Compound & Case & Method & Remark & Relative energy of the parent bulk polymorph, referenced to bulk monoclinic P21/c [meV per cation] \\
\hline
unsupported 3-cation-layer HfO$_2$ (111) slab cleaved from the cubic Fm-3m phase & no adsorbates, symmetry imposed & r2SCAN on r2SCAN+rVV10 geometries & not checked against measurements & 233.2 \\
unsupported 5-cation-layer ZrO$_2$ (110) slab cleaved from the cubic Fm-3m phase & no adsorbates, symmetry imposed & LDA on r2SCAN+rVV10 geometries & not checked against measurements & 94.9 \\
isolated slab with 5 metal-atom layers built from bulk ferroelectric Pca21 Hf$_{0.5}$Zr$_{0.5}$O$_2$ in the (101) orientation & [001] polar axis, Hf and Zr on alternating atomic planes, pristine surfaces & one-shot HSE06 on r2SCAN+rVV10 orbitals and geometries & not checked against measurements & 66.1 \\